First-principles data

Formula, Symmetry, System, Theory, Remark, Result
"Mo(110) surface carrying 10.7 adsorbed fluorine atoms per nm², with no termination before adsorption", -, "reaction HF(g) → F(surface) + 1/2 H2(g), 0.84 nm² cell", r2SCAN+rVV10, this method missed its lab check, average ΔE of reaction over the coverage range from zero to the present coverage -1.50 eV
gaseous GaF2(NH2), -, name: amidodifluorogallium, CCSD(T)//ωB97X-D3(BJ), not checked against measurements, adiabatic ionization potential 10.36 eV; adiabatic electron affinity EA_ad 0.91 eV; vertical detachment energy of the anion 2.06 eV
amorphous In2O3, -, "H atom (of a hydroxyl; nearest O at 0.990 and 1.82 Å; its O has In at 2.20 Å (which has 5 O), In at 2.24 Å (6 O), In at 2.35 Å (6 O)) at interstitial H (charge -1; as a hydroxyl; nearest metals In at 2.6 Å, In at 2.7 Å, In at 2.8 Å, In at 2.9 Å and In at 3.0 Å)", DFT-r2SCAN, "such values missed their lab check, which had only other elements; a learned potential made the glass; metals trap two of the electrons, and in HSE06 such forms are almost never as stable as charge +1; includes a lasting rearrangement of the glass", C_Q(²H) 0.220 MHz; asymmetry parameter of the nuclear quadrupole interaction 0.05
gas-phase dissociation Me-amd → CH3NC(CH3)N + CH3, -, "parent molecule: the neutral radical of the N,N'-dimethylacetamidinato ligand", ωB97M-V//ωB97X-D3(BJ), not checked against measurements, ΔE_diss(0 K) 3.16 eV
VSi2, P6222, "antisite disorder, long-range order parameter 0.76, where 1 is ordered and 0 random", r2SCAN on PBEsol geometries, -, density of states at the Fermi level 0.46 states/(eV atom); ΔE per atom with respect to the ideal crystal 0.222 eV per atom
unimolecular decomposition of MoSCl2(g) to MoSCl(g) and Cl(g), -, -, B2GP-PLYP-D3(BJ)//ωB97X-D3(BJ), not checked against measurements; spin-contaminated, ΔE_diss(0 K) 4.22 eV
"Hf0.5Zr0.5O2:Ce (Pca2₁, Ce on 6.25% of cation sites)", -, "clamped to the polar phase's (001) plane at -2% biaxial strain, in its own lowest orientation, one quasi-random Hf15Zr15Ce2O64 cell", DFT-r2SCAN, not checked against measurements, energy relative to the polar orthorhombic Pca2_1 film -22.7 meV per formula unit
"Si(100)-(2×1), with one H on each dimer atom", -, "reaction HfCpCl3 → Hf(C5H5)Cl2* + Cl* (opening one of the surface's Si-Si bonds; HfCpCl3 = trichloro(cyclopentadienyl)hafnium), 1.18 nm² cell", optB88-vdW//r2SCAN+rVV10, not checked against measurements, E(adsorbed products) − E(separated reactants) 0.29 eV
CH3N(CH2)CH2CH(CH3)O* + O* → CH3N(CH)CH2CH(CH3)O* + OH* step on the (111) surface of Ni, -, -, rev-vdW-DF2, not checked against measurements, "energy change of the surface reaction, each species adsorbed on its own 0.12 eV"
"hydroxylated monoclinic HfO2(-111), with 2.3 terminal OH and 2.3 bridging OH per nm²", -, "Hf atom (in C3H9HfNO; bonded to N and O, and to 3 O of the surface) of the adsorbed product of the step (O)2Hf(NEtMe)2* + H2O → (O)2Hf(NEtMe)(OH)* + HNEtMe (earlier: Hf(NEtMe)4 binds at O-H and loses NEtMe as HNEtMe, then the grafted group loses NEtMe as HNEtMe to another O-H), coverage 0.76 per nm²", HSE06 ΔSCF on r2SCAN+rVV10 geometries, not checked against measurements; the product may have lower forms; less sure for a transition metal in a compound, Hf 4f7/2 binding energy minus that of Hf coordinated to 4 N in gas-phase TEMAHf 0.67 eV
"tetragonal (P42/nmc) HfO2 co-doped with La on 6.25% and Y on 6.25% of the cation sites, with compensating vacancies on 3.12% of the O sites", -, "stress-free, one quasi-random Hf28La2Y2O62 cell", r2SCAN+rVV10, "not checked against measurements; the tetragonal cell is distorted, and is tetragonal only on average", calculated E_g (counting any defect levels) 4.7 eV
silica, "P3_121, trigonal", "α-quartz structure, in compression along [0001], other stresses relaxed", RPBE, past the first instability in r2SCAN, σ_true (compression positive) at compressive strain ε = 14% 11.8 GPa; σ_true (compression positive) at compressive strain ε = 16% 12.9 GPa; σ_true (compression positive) at compressive strain ε = 18% 13.8 GPa; σ_true (compression positive) at compressive strain ε = 20% 14.3 GPa; σ_true (compression positive) at compressive strain ε = 22% 14.6 GPa
gaseous PH2Ph, -, name: phenylphosphine, binary-encounter-Bethe (BEB) theory on Hartree-Fock orbitals with an ωB97M-V threshold, not checked against measurements, electron-impact TICS at 10 eV 0.272 Å²; electron-impact TICS at 12 eV 1.34 Å²; electron-impact TICS at 15 eV 3.12 Å²; electron-impact TICS at 20 eV 6.66 Å²; electron-impact TICS at 30 eV 11.8 Å²; electron-impact TICS at 50 eV 15.9 Å²
anatase titanium dioxide, "I4_1/amd, tetragonal", "diffusion of interstitial In, path: the lowest for long-range travel, charge +3", DFT-HSE06, not checked against measurements, "minimum eigenvalue of ΔP_ij = P_ij(saddle) − ⟨P_ij(ground state)⟩, averaged over orientations, P being the elastic dipole tensor (positive for expansion) -19.9 eV; ΔP_2 (ΔP_1 ≤ ΔP_2 ≤ ΔP_3), principal values of the saddle-point elastic dipole minus the orientation-averaged ground-state dipole, positive = expansive -6.6 eV; ΔP_max, largest principal elastic dipole of the transition state after subtracting the orientation-averaged ground-state dipole (positive for dilatation of the crystal) 1.4 eV"
interstitial H in a non-crystalline In-Ga-Zn mixed oxide (In:Ga:Zn = 1:2:1 by moles of metal), -, "171-atom sample no. 6, Fermi level at the conduction band minimum, against ½H2", DFT-HSE06, a learned potential made the glass; not checked against measurements, "defect formation energy at the lowest-energy site, q = +1 -0.80 eV; E_form at the most stable site (q = -1, hydride only for q = -1) 0.72 eV"
an isolated pair of neutral Fe and W atoms, -, "lowest electronic state found, classical scattering by the repulsive part of the potential, by centre-of-mass energy", scalar-relativistic LDA, not checked against measurements, diffusion cross section at 100 eV 3.78 Å²; diffusion cross section at 300 eV 2.56 Å²; diffusion cross section at 1000 eV 1.52 Å²; diffusion cross section at 3000 eV 0.852 Å²
an O vacancy holding one H in amorphous In-Ga-Zn oxide (In:Ga:Zn = 5:1:6), -, -, DFT-HSE06, "a learned potential made the glass; not checked against measurements; the RPA puts such levels lower in energy; leaves out sites that trap nothing; some of its traps are shallow in r2SCAN, and may ionise in a larger cell", "standard deviation over sites of the Fermi level at which charge states +1 and -1 have equal formation energy 0.32 eV; SD of the (+1/-1) CTL over sites, with any downhill hop taken in both charge states 0.31 eV"
gaseous SbBr⁺, -, "doublet, cation of: antimony monobromide", ωB97X-D3(BJ), -, antimony–bromine distance 2.357 Å
Al(C2H5)(CH3) adsorbed on Al-terminated Al3Ti(110), -, -, rev-vdW-DF2, "some starts fell apart, so it may be short-lived", net QTAIM charge on the adsorbate -0.09 e; adsorption-induced work function shift Δφ for a surface area of 1.4 nm² per adsorbate 0.08 eV; upper end of the adsorbate's harmonic vibrational spectrum 2994 1/cm
a free-standing (110) film of 8 cation layers cut from monoclinic (P21/c) Hf0.5Zr0.5O2, -, "Hf and Zr in alternate planes, 2×1 cell, bare", r2SCAN+rVV10, not checked against measurements, "d_7,8 (cation layers numbered from the higher-E_vac surface) 1.268 Å"
Ru(cymene)(chd) adsorbed on Ru(0001), -, "chd: 1,3-cyclohexadiene, cymene: p-cymene", detailed balance with unit sticking on rev-vdW-DF2, this method missed its lab check on binding energies, log10 of the desorption rate constant in s⁻¹ at 200 °C -1.5; log10 of the desorption rate constant in s⁻¹ at 300 °C 2.0; log10 of the desorption rate constant in s⁻¹ at 400 °C 4.4
amorphous In-Ga oxide (In:Ga = 1:5), -, "O atom (bonded to 2 In and 2 Ga; 3.11 Å from the defect) at an O vacancy holding two H (charge 0; as two H on metals; the missing O was bonded to 1 In and 3 Ga; nearest metals Ga at 2.1 Å, Ga at 2.1 Å, In at 2.3 Å, Ga at 2.8 Å and In at 3.5 Å)", DFT-r2SCAN, not checked against measurements; a learned potential made the glass; with the core hole its sign may differ, "initial-state O 1s core-level binding energy shift relative to the O average in the defect-free film 0.17 eV; O 1s BE shift (initial state only, same atom, defective minus pristine) 0.00 eV"
clean (111) facet of Cu, -, "reaction Ru(EtCp)2 → C14H17Ru* + H* (by C-H scission; Ru(EtCp)2 = bis(ethylcyclopentadienyl)ruthenium) at a full inhibitor layer of 1-hexyne (bound by BuCCH → C6H9* + ½ H2; 6.1 per nm²), less one molecule per cell,, 1.48 nm² cell, gas at 10 Pa", transition-state theory on r2SCAN+rVV10, "not checked against measurements; the inhibitors move aside, over an unknown barrier; with estimated vibrations", activation energy for reaction out of the adsorbed state from the Arrhenius equation at 250 °C 2.16 eV; log10 of the prefactor of the reaction from the adsorbed state in s⁻¹ at 250 °C 13.9; log10 of the rate constant from the adsorbed state in s⁻¹ at 250 °C -7.0; log10 of the backward rate constant (s⁻¹) at 250 °C 5.9; log10 of the reaction probability per surface collision at 250 °C -19.2
O vacancy near the interface of orthorhombic Hf0.5Zr0.5O2(100) on amorphous SiO2, -, "4.5 Å into the orthorhombic Hf0.5Zr0.5O2 from interface 2, at a site bonded to 1 Hf + 2 Zr", DFT-r2SCAN, one site in one model; shallow levels aren't counted, stable charge state with the Fermi level at the VBM of orthorhombic Hf0.5Zr0.5O2 2 e; most stable charge state for E_F at the conduction band minimum of orthorhombic Hf0.5Zr0.5O2 -2 e